Calculated properties

O14 Sr5 V3(101̄0) slab [P6₃/m], Sr (out of Sr₂O₂) termination above O
functional: DFT (r2SCAN)
workfunction: 3.63 eV